1. YCs2I2Cl4 [I4/mmm]: r2SCAN+rVV10 ρ_calc 3.85 g cm⁻³, E_hull (compound itself excluded from the hull) 169 meV/atom, cohesive energy Ec 3.58 eV per atom, electronic density of states at the Fermi level N(EF) 0.46 per eV per atom
2. Co5Y [Cmmm]: r2SCAN ρ_calc 7.66 g cm⁻³, E_hull (compound itself excluded from the hull) 14 meV/atom, cohesive energy Ec 4.71 eV per atom, electronic density of states at the Fermi level N(EF) 0.82 per eV per atom; vs experiment: Co5Y (P6/mmm): density 7.6 g/cm³ (X-ray density)
3. AgCaI3 [P-3m1]: r2SCAN ρ_calc 4.47 g cm⁻³, E_hull (compound itself excluded from the hull) 0 meV/atom, cohesive energy Ec 2.99 eV per atom
4. NdPrN2 [R-3m]: r2SCAN+rVV10 ρ_calc 7.50 g cm⁻³, E_hull (compound itself excluded from the hull) 3 meV/atom
5. HgK2I4 [P21]: r2SCAN+rVV10 ρ_calc 4.51 g cm⁻³, E_hull (compound itself excluded from the hull) -4 meV/atom, cohesive energy Ec 2.31 eV per atom; vs experiment: HgK2I4 (phase not stated): density 4.29 g/cm³ (298 K)
6. Cr2S3 [R-3c]: r2SCAN ρ_calc 3.89 g cm⁻³, cohesive energy Ec 4.20 eV per atom; vs experiment: Cr2S3 (phase not stated): cohesive energy 4.05 eV per atom (heats of formation); Cr2S3 (rhombohedral, R-3): density 3.77 g/cm³
7. Co5Ni3B7 [Pmm2]: r2SCAN ρ_calc 7.54 g cm⁻³, E_hull (compound itself excluded from the hull) 48 meV/atom, cohesive energy Ec 5.63 eV per atom, electronic density of states at the Fermi level N(EF) 0.26 per eV per atom
8. VCrGaO4 [Imma]: PBE+U ρ_calc 5.22 g cm⁻³
9. Be2(PO4)F [P1]: r2SCAN ρ_calc 2.86 g cm⁻³, cohesive energy Ec 5.68 eV per atom
10. CoKO2 [I-42d]: r2SCAN+U ρ_calc 3.45 g cm⁻³; vs experiment: CoKO2 (tetragonal, P4/nmm): density 3.65 g/cm³ (powder, directly measured, not X-ray density)
11. Mn2AgLi3S4 [I-4]: BEEF-vdW ρ_calc 3.16 g cm⁻³
12. VRuO2F6 [P1]: r2SCAN+U ρ_calc 3.61 g cm⁻³, E_hull (compound itself excluded from the hull) 30 meV/atom, electronic density of states at the Fermi level N(EF) 0.45 per eV per atom
13. NbLi2H7 [Amm2]: r2SCAN ρ_calc 2.04 g cm⁻³, E_hull (compound itself excluded from the hull) 47 meV/atom, cohesive energy Ec 2.85 eV per atom
14. TaCs3Te5 [P63/m]: r2SCAN+rVV10 ρ_calc 5.65 g cm⁻³, E_hull (compound itself excluded from the hull) 36 meV/atom, cohesive energy Ec 3.47 eV per atom, electronic density of states at the Fermi level N(EF) 0.47 per eV per atom
15. NiTi(OH)6 [R3]: r2SCAN+U+rVV10 ρ_calc 3.24 g cm⁻³
16. LiFeN [Pmma]: r2SCAN ρ_calc 3.91 g cm⁻³, E_hull (compound itself excluded from the hull) 209 meV/atom, cohesive energy Ec 3.88 eV per atom, electronic density of states at the Fermi level N(EF) 0.39 per eV per atom
17. Al6Mn6Tm [Imm2]: r2SCAN ρ_calc 5.48 g cm⁻³, E_hull (compound itself excluded from the hull) 31 meV/atom, electronic density of states at the Fermi level N(EF) 0.47 per eV per atom
18. Fe2PbNaO6 [Fm-3m]: r2SCAN ρ_calc 6.80 g cm⁻³, cohesive energy Ec 4.37 eV per atom, electronic density of states at the Fermi level N(EF) 0.228 per eV per atom
19. TaHfRbO5 [C2/m]: r2SCAN ρ_calc 6.88 g cm⁻³, E_hull (compound itself excluded from the hull) 30 meV/atom, cohesive energy Ec 6.84 eV per atom
20. Mn2GeSe4 [P-42m]: PBE ρ_calc 4.65 g cm⁻³, E_hull (compound itself excluded from the hull) 66 meV/atom, cohesive energy Ec 3.49 eV per atom; vs experiment: Mn2GeSe4 (orthorhombic): density 5.062 g/cm³ (X-ray density from lattice parameters)
21. Sc2ZnSeS3 [R-3m]: r2SCAN+D3 ρ_calc 3.73 g cm⁻³, E_hull (compound itself excluded from the hull) 22 meV/atom
22. VNi2KSe4 [Pma2]: r2SCAN ρ_calc 4.19 g cm⁻³, E_hull (compound itself excluded from the hull) 11 meV/atom, cohesive energy Ec 3.90 eV per atom, electronic density of states at the Fermi level N(EF) 0.40 per eV per atom
23. L12 Rh3Hf: PBE ρ_calc 13.17 g cm⁻³, E_hull (compound itself excluded from the hull) -138 meV/atom, cohesive energy Ec 6.62 eV per atom, electronic density of states at the Fermi level N(EF) 0.93 per eV per atom
24. ZnRbSb [P63/mmc]: r2SCAN+rVV10 ρ_calc 4.59 g cm⁻³, cohesive energy Ec 2.26 eV per atom
25. VCuLiF7 [C2]: r2SCAN+U ρ_calc 3.76 g cm⁻³, E_hull (compound itself excluded from the hull) 36 meV/atom
26. In2MgS4 [I-4]: PBE ρ_calc 3.44 g cm⁻³, E_hull (compound itself excluded from the hull) 20 meV/atom, cohesive energy Ec 3.44 eV per atom; vs experiment: In2MgS4 (spinel, Fd-3m): density 4.132 g/cm³ (X-ray density)
27. VK2H7 [P3m1]: PBEsol ρ_calc 1.57 g cm⁻³
28. TlLiS2 [I-42d]: r2SCAN+rVV10 ρ_calc 4.91 g cm⁻³, E_hull (compound itself excluded from the hull) -18 meV/atom, cohesive energy Ec 3.28 eV per atom
29. PdMn2F6 [P-31m]: r2SCAN+U ρ_calc 4.65 g cm⁻³, E_hull (compound itself excluded from the hull) 43 meV/atom
30. Sc3Li3C2Cl4 [P-3m1]: r2SCAN ρ_calc 2.88 g cm⁻³, E_hull (compound itself excluded from the hull) -22 meV/atom, cohesive energy Ec 4.73 eV per atom
31. OsAgO3 [R-3c]: r2SCAN ρ_calc 10.18 g cm⁻³, E_hull (compound itself excluded from the hull) 100 meV/atom, cohesive energy Ec 4.65 eV per atom
32. EuSb3O8 [C2]: r2SCAN ρ_calc 7.02 g cm⁻³, E_hull (compound itself excluded from the hull) 23 meV/atom, cohesive energy Ec 4.60 eV per atom, electronic density of states at the Fermi level N(EF) 0.40 per eV per atom